Formula; Symmetry; Case; Theory; Remark; Result
polar orthorhombic (Pca21) ZrO₂ with Ca on 6.25% of the cation sites and compensating vacancies on 3.12% of the O sites; -; Zr₃₀Ca₂O₆₂ SQS supercell, one configuration, matched to the polar phase's (001) plane at 0% biaxial strain, own lowest-energy orientation; r²SCAN+rVV10; the best-oriented polar phase is strongly distorted; "volume per cation site 34.12 Å³; mean in-plane stress (positive if tensile) 0.0 GPa"
W(110) surface carrying 4.7 adsorbed nitrogen atoms per nm², with no termination before adsorption; -; reaction NH3(g) → N(surface) + 3/2 H2(g), surface unit cell of 0.85 nm²; r²SCAN+rVV10; this method missed its lab check; mean reaction energy (from zero up to this coverage) -1.18 eV
the gas-phase reaction MoCl3(NMe2)2 → MoCl3(NMe2) + NMe2; -; -; a collision-limit estimate on CCSD(T)//PBE0-D3(BJ); not checked against measurements; "log10 of an upper bound on the high-pressure rate constant in s⁻¹ (300 °C) 0.1; log10 of an upper bound on the high-pressure rate constant in s⁻¹ (400 °C) 2.9"
bare α-quartz SiO₂(0001), closed by siloxane bridges; -; "band of the Si-O stretch of O bonded to Hf and Si (mixed with the Hf-O stretch of O bonded to Hf and Si; one mode per cell) at the reacting site after the step Hf(NEtMe)4 → Hf(NEtMe)3* + NEtMe*, 1.4 nm² supercell"; r²SCAN+rVV10; the product may have lower forms; "mean length of the stretching bonds 1.680 Å; Cartesian force constant between the bond's two atoms (along the bond) 13.9 eV/Å²; share of the named motion in the band 45 %"
monoclinic HfO2; P21/c; Nb on Hf's site next to interstitial H, charge +1, spin 1/2, about C1 symmetry; DD-PBE0 on HSE06 geometries; -; "net spin on all the H atoms 0.02 electrons; net spin on all the Hf atoms 0.03 electrons; net spin on all the Nb atoms 0.76 electrons; net spin on all the O atoms 0.19 electrons"
BN; F-43m; C on N's site next to a vacancy of B, charge 0, spin 1, about C3v symmetry, nucleus: N with 4 B at 1.56 to 1.58 Å, 2.47 Å from the atom with the most spin, mean of 3 alike; r²SCAN on HSE06 geometries; in a test radical the isotropic part was over 25% off the all-electron value; "isotropic ¹⁴N hyperfine coupling a 3.24 MHz; axial ¹⁴N hyperfine coupling b (A∥ = a + 2b) 1.19 MHz"
amorphous In-Ga-Zn-O (In:Ga:Zn = 4:1:1); -; "O atom (bonded to 2 In and 1 Ga; 2.98 Å from the defect) at an O vacancy holding two H (charge +2; as one H on metal and a hydroxyl; the missing O was bonded to 3 In and 1 Zn; nearest metals In at 2.1 Å, In at 2.3 Å, Zn at 2.3 Å, In at 2.6 Å and Ga at 3.3 Å)"; r2SCAN; "such values missed their lab check; a learned potential made the glass"; "quadrupole coupling C_Q of ¹⁷O 5.95 MHz; field-gradient asymmetry η 0.15"
clean Si(001)-2×1, strained by −1.5% in its plane; -; neutral As atom on Si's site, 2.29 nm² surface cell; r²SCAN+rVV10; a carrier lies partly on the slab's underside; "Hirshfeld charge of the As atom (in the top atomic layer) -0.04 e; Hirshfeld charge of the As atom (in the second atomic layer) 0.01 e; Hirshfeld charge of the As atom (in the third atomic layer (between the dimer rows)) 0.04 e; Hirshfeld charge of the As atom (in the third atomic layer (under a dimer row)) 0.03 e; Hirshfeld charge of the As atom (in the fourth atomic layer (between the dimer rows)) 0.04 e; Hirshfeld charge of the As atom (in the fourth atomic layer (under a dimer row)) 0.02 e"
non-crystalline InGaZnO₄; -; one Ne atom; transition-state theory on r²SCAN on r²SCAN+rVV10 geometries; "not checked against measurements; a learned potential made the glass; uncertain by an order of magnitude or more; a real film may be far more permeable; in some cells a lower path may be missing, or the top is approximate, as no saddle converged"; "log10 of the permeability in mol/(m s Pa) (dilute gas, 25 °C, median over 5 cells) -57.5; log10 of the permeability in mol/(m s Pa) (dilute gas, 200 °C, median over 5 cells) -41.4; log10 of the permeability in mol/(m s Pa) (dilute gas, 400 °C, median over 5 cells) -33.3"
4H-SiC; P6₃mc, #186; C self-interstitial adjacent to vanadium incorporated on the Si sublattice, 4H, k site of the Si sublattice, charge state 0 with S = 1/2, near-Cs symmetry; PBEsol on HSE06 geometries; -; "net spin on all the C atoms 0.33 electrons; net spin on all the Si atoms 0.16 electrons; net spin on all the V atoms 0.51 electrons"
WC (tungsten carbide); P-6m2, #187; Bᵢ diffusion, B kicks out C and occupies its site during migration, slowest axis ∥ [001]; r²SCAN + harmonic transition-state theory; "not checked against measurements; a lower path may have been missed"; "log10 of the diffusivity in m²/s (100 °C) -79.3; log10 of the diffusivity in m²/s (400 °C) -46.5; log10 of the diffusivity in m²/s (800 °C) -31.3; activation energy of diffusion (Arrhenius slope at 400 °C) 5.44 eV; log10 of the diffusion prefactor D0 in m²/s (400 °C) -5.8"
α-Ga2O3; R-3c; Be on Ga's site; HSE06; "the carriers may be the host's own; a charge may not be stable; a further charge may be stable; not checked against measurements"; highest stable charge 3 e
H_i near the m-ZrO₂(001)/a-SiO₂ interface; -; depth of 6.8 Å in amorphous SiO₂ from interface 2, 1 O neighbor(s) in charge state +1, 1 Si neighbor(s) in charge state -1; HSE06; "one site in one model; its depth differs with its charge"; "net spin moment (charge state +1) 0.00 μB; length of the H atom's shortest bond, to O (charge state +1) 0.973 Å; intrinsic atomic orbital (IAO) charge of the H atom (charge state +1) 0.44 e"
the reaction (CH3)3CNH2* → CH3C(CH2)(CH3)NH2* + H* on Rh(111) precovered with 1.9 acac per nm²; -; 1.57 nm² cell, acac: acetylacetonate; harmonic transition-state theory on rev-vdW-DF2; "this method missed its lab check on clean surfaces' barriers; may be too fast, as any rise to the separated fragments isn't counted"; "log10 of the forward rate constant in s⁻¹ (200 °C) 6.9; log10 of the forward rate constant in s⁻¹ (300 °C) 7.9; log10 of the forward rate constant in s⁻¹ (400 °C) 8.6"
amorphous In-Ga-Zn-O (In:Ga:Zn = 1:1:2); -; random O atom, without defects; r²SCAN with a full core hole; "such values missed their lab check; a learned potential made the glass"; "centroid of the O K-edge absorption (over 528 to 548 eV, with 1 eV broadening, calibrated to ZnO's measured peak, mean over the 3 sites where it's bonded to 3 In and 1 Zn) 538.44 eV; centroid of the O K-edge absorption (over 528 to 548 eV, with 1 eV broadening, calibrated to ZnO's measured peak, mean over the 7 sites where it's bonded to 1 In, 1 Ga and 1 Zn) 538.55 eV; centroid of the O K-edge absorption (over 528 to 548 eV, with 1 eV broadening, calibrated to ZnO's measured peak, mean over the 6 sites where it's bonded to 1 In, 1 Ga and 2 Zn) 538.55 eV; centroid of the O K-edge absorption (over 528 to 548 eV, with 1 eV broadening, calibrated to ZnO's measured peak, mean over the 3 sites where it's bonded to 1 In and 2 Zn) 538.39 eV; centroid of the O K-edge absorption (over 528 to 548 eV, with 1 eV broadening, calibrated to ZnO's measured peak, mean over the 9 sites where it's bonded to 1 In and 3 Zn) 538.61 eV; centroid of the O K-edge absorption (over 528 to 548 eV, with 1 eV broadening, calibrated to ZnO's measured peak, mean over the 3 sites where it's bonded to 4 Zn) 538.46 eV"
bare Ir(111); -; ordered monolayer of the carboxylic acid C11H5F17O2 (R-COOH → RCOO* + ½ H2, R = 1H,1H,2H,2H-perfluorodecyl), 3.14 molecules per nm², 2 per cell; optB88-vdW on rev-vdW-DF2 geometries; "not checked against measurements; a thicker slab probably binds a little more strongly"; reaction energy per molecule (from the uncoated surface and the gas, negative if favourable) -1.92 eV